Simulation summary

Q: What does DD-PBE0 on HSE06 geometries give for interstitial N in wurtzite AlN in P63mc (charge -2, spin 1/2, about Cs symmetry, nucleus: N with 4 Al at 1.82 to 1.97 Å, 2.46 Å from the atom with the most spin) (remark: this charge is never the stable one)?
A: The isotropic part of the nitrogen-14 hyperfine tensor is 16.7 MHz, the ¹⁴N anisotropic hyperfine constant b (A∥ = a + 2b) is 2.96 MHz, the ¹⁴N quadrupole coupling constant e²qQ/h is -0.74 MHz and the net spin within the atom's Voronoi cell is 0.057 electrons.

Task: estimate the r2SCAN on HSE06 geometries result for the Ga_N defect in α-GaN (charge +2, spin 1, about C3v symmetry, nucleus: N with 4 Ga at 1.92 to 1.95 Å, 6.41 Å from the atom with the most spin, mean of 6 alike) (remark: in a test radical the isotropic part was over 25% off the all-electron value).
Answer: isotropic part of the nitrogen-14 hyperfine tensor 1.08 MHz and ¹⁴N anisotropic hyperfine constant b (A∥ = a + 2b) 0.27 MHz

Task: estimate the HSE06 result for a Hᵢ-C_N pair in β-Si₃N₄ (charge -1, spin 1/2, on the N site with 3 Si at a mean 1.74 Å, about Cs symmetry, nucleus: N with 3 Si at 1.70 to 1.73 Å, 1.73 Å from the atom with the most spin) (remark: this charge is never the stable one).
Answer: isotropic part of the nitrogen-14 hyperfine tensor 57.1 MHz, ¹⁴N anisotropic hyperfine constant b (A∥ = a + 2b) 2.24 MHz, ¹⁴N quadrupole coupling constant e²qQ/h -1.75 MHz, EFG asymmetry parameter η 0.21, net spin within the atom's Voronoi cell 0.074 electrons and PAW-sphere s spin population of the atom 0.017 electrons

Task: estimate the HSE06 result for a Va_N-Va_B pair in cubic BN in No. 216 (charge +1, spin 1/2, about Cs symmetry, nucleus: N with 4 B at 1.56 to 1.59 Å, 2.45 Å from the atom with the most spin).
Answer: isotropic part of the nitrogen-14 hyperfine tensor 7.09 MHz, ¹⁴N anisotropic hyperfine constant b (A∥ = a + 2b) 2.37 MHz, ¹⁴N quadrupole coupling constant e²qQ/h 0.13 MHz, EFG asymmetry parameter η 0.32, net spin within the atom's Voronoi cell 0.037 electrons and PAW-sphere s spin population of the atom 0.003 electrons